Simulation summary

MgY2Au, film with its surfaces parallel to the (110) planes, approx. thickness 8 Å, Hg instead of the outermost Au by PBEsol -> vacuum work function 3.8 eV
GdPtSi, film with its surfaces parallel to the (110) planes, approx. thickness 7 Å, Ni instead of the outermost Pt by HSE06 -> calculated Eg 0.0 eV
In2Te3(10-11) (R-3c), 6.1 Å thin film by PBEsol -> surface formation energy 0.2 J/m^2
CaCo6As4 (P-6m2), Fe at the Co position (11-fold site), 1/18 substitution by HSE06 -> density of states within about 0.4 eV of the Fermi energy 0.218 states/eV per atom, spin polarization near EF 33.63 %, M_tot per cell 27.08 μB, largest local spin magnetic moment μ_spin 2.899 μB
SrIn2SnO6 (R3), neutral In-on-Sn antisite, 40-atom cell by LDA -> M_tot per cell 0.998 μB, largest local spin magnetic moment μ_spin 0.141 μB
HfZr3Nb, film with its surfaces parallel to the (010) planes, film thickness ~14 Å, plane indexed on the ordered lattice, Ti replacing the outermost Zr atoms by PBEsol -> density of states within about 0.2 eV of the Fermi energy 1.451 states/eV per atom
ZrBrCl (P21/m), 2D form, 1-layer-thick film by mBEEF (remark: doubtful: it includes the strain energy of another functional's geometry) -> formation energy per atom -1.6 eV atom⁻¹
Cr4TiSe8 (P-3m1), Bi at the Se position (4-fold site), 1/16 substitution by LDA -> density of states within about 0.4 eV of the Fermi energy 0.576 states/eV per atom, spin polarization near EF 43.17 %, M_tot per cell 22.08 μB, largest local spin magnetic moment μ_spin 2.858 μB